Calculated properties

Formula & Symmetry & System & Theory & Result \\
\hline
Ag$_2$CdZn$_3$Ga$_2$S$_8$ & P1, No. 1 & - & DFT (r2SCAN) & one-dimensional rms displacement of Ag atoms at 0 K 0.052 Å; one-dimensional rms displacement of Cd atoms at 0 K 0.046 Å; one-dimensional rms displacement of Zn atoms at 0 K 0.049 Å; one-dimensional rms displacement of Ga atoms at 0 K 0.043 Å; one-dimensional rms displacement of S atoms at 0 K 0.051 Å \\
VRh2Pt3 & Fddd & - & DFT (r2SCAN) & mean spins by Hirshfeld partitioning (V) 1.17 μB \\
Sr$_2$CuSi & Amm2, No. 38 & - & DFT (r2SCAN) & average volume per atom 28.2 Å³/atom \\
Ba3HfF10 & Cmcm & Ta on Hf's site & r2SCAN with HSE06 band edges & E$_c$ − ε(-1/0) 0.50 eV \\
RuRh2Pt9 & P4/mmm & - & r2SCAN + spin-orbit coupling & magnetocrystalline anisotropy constant 0.87 MJ/m³; E$_{MAE}$ 0.98 meV per magnetic atom \\
NaZnAs & P4/nmm & electrons & HSE06 + spin-orbit coupling & S at carrier concentration 1e+18 cm⁻³ and T = 600 K -362 uV/K; S at carrier concentration 1e+19 cm⁻³ and T = 600 K -212 uV/K; S at carrier concentration 1e+20 cm⁻³ and T = 600 K -124 uV/K \\
In4S3 & Pnnm & - & r2SCAN+rVV10 and r2SCAN & m*$_{pol}$ (electron) 0.22 m_e \\
PbI2 on PtTeS & - & - & HSE06 with a spin-orbit shift & theoretical bandgap of PtTeS 1.230 eV; theoretical bandgap of PbI$_2$ 2.450 eV \\